A B-for-C substitution in Hf2ZrC2 [R-3m] (1 in 14) was studied in DFT-r2SCAN, where its lattice constant a equals 3.316 Å, its lattice constant c equals 24.11 Å, its mean distance from the doped site to its 6 nearest neighbours equals 2.358 Å and its change in volume per atom equals 0.743 %.
Within DFT-r2SCAN, a Fe-for-Cu substitution in Hf4RhCu [P4/mmm] (1 in 4) is found to have a lattice constant a of 3.222 Å, a lattice constant c of 10.67 Å, a mean distance from the doped site to its 8 nearest neighbours of 2.778 Å and a change in volume per atom of -0.949 %.
Zn substituting for Cu in La3CuSnS7 [P63] (1 in 4) was studied in DFT-r2SCAN, where its lattice constant a equals 10.19 Å, its lattice constant c equals 6.412 Å, its mean distance from the doped site to its 3 nearest neighbours equals 2.264 Å and its change in volume per atom equals 1.517 %.
Within DFT-r2SCAN, Nb substituting for Au in A15 Ta3Au [Pm-3n] (6.25% Nb) is found to have a lattice constant a of 5.214 Å, a mean distance from the doped site to its 12 nearest neighbours of 2.882 Å and a change in volume per atom of 0.313 %.
Ta3Nb4N7 [I4/mmm] was studied in DFT-r2SCAN, where its lattice constant a equals 3.094 Å and its lattice constant c equals 31.33 Å.
Within DFT-r2SCAN, ordered In0.875Al0.125P [Fmm2] is found to have a lattice constant a of 8.273 Å, a lattice constant b of 16.55 Å and a lattice constant c of 11.69 Å.
Within DFT-r2SCAN, Zr2InGa [P4/mmm] is found to have a lattice constant a of 3.078 Å, a lattice constant c of 8.565 Å, a density of 7.509 g/cm³, a mean distance to the nearest neighbour of 2.957 Å and a mean distance from Ga to its 12 nearest neighbours of 2.971 Å.
Within DFT-r2SCAN, a Mg-for-Zn substitution (next to 7 Cu, 1 Pt and 6 Zn) in PtCu2Zn3 [P-3m1] (1 in 18) is found to have a lattice constant a of 4.230 Å, a lattice constant c of 10.30 Å, a mean distance from the doped site to its 14 nearest neighbours of 2.766 Å and a change in volume per atom of 0.806 %.
Within DFT-r2SCAN, a Sn-for-Sb substitution (site 4 of 4) in Ga5Al2Sb7 [I-4m2] (14.3% Sn) is found to have a lattice constant a of 4.323 Å, a lattice constant c of 43.55 Å and a change in volume per atom of 0.099 %.
A Ta-for-Rh substitution in Ti2Rh [I4/mmm] (1 in 9) was studied in DFT-r2SCAN, where its lattice constant a equals 3.096 Å, its lattice constant c equals 9.649 Å, its mean distance from the doped site to its 8 nearest neighbours equals 2.718 Å and its change in volume per atom equals 1.377 %.
Sc4SeS2 [R-3m] was studied in DFT-r2SCAN, where its lattice constant a equals 3.664 Å and its lattice constant c equals 35.75 Å.
Within DFT-r2SCAN, an Ag-for-Mg substitution in BaMgBiF [P4/nmm] (1 in 8) is found to have a lattice constant a of 4.635 Å, a lattice constant c of 9.983 Å, a mean distance from the doped site to its 8 nearest neighbours of 3.086 Å and a change in volume per atom of -0.419 %.
A Ni-for-Cu substitution in stannite Cu2CdSnTe4 (1 in 8) was studied in DFT-r2SCAN, where its lattice constant a equals 6.220 Å, its lattice constant c equals 12.44 Å, its mean distance from the doped site to its 4 nearest neighbours equals 2.503 Å and its change in volume per atom equals -0.563 %.
Within DFT-r2SCAN, a Ge-for-N substitution (next to 1 Al and 3 Ga) in ordered Ga2.5Al0.5N2P [P3] (1 in 12) is found to have a lattice constant a of 5.969 Å, a lattice constant c of 5.617 Å, a mean distance from the doped site to its 4 nearest neighbours of 2.376 Å and a change in volume per atom of 4.165 %.
Pb substituting for Al in Rh3Ga2Al2 [R-3m] (1 in 8) was studied in DFT-r2SCAN, where its lattice constant a equals 4.236 Å, its lattice constant c equals 20.37 Å, its mean distance from the doped site to its 7 nearest neighbours equals 2.698 Å and its change in volume per atom equals 2.666 %.
Within DFT-r2SCAN, an Y-for-Sr substitution in SrCuO2 [Cmcm] (1 in 8) is found to have a lattice constant a of 3.549 Å, a lattice constant b of 16.04 Å, a lattice constant c of 3.942 Å, a mean distance from the doped site to its 7 nearest neighbours of 2.411 Å and a change in volume per atom of -1.550 %.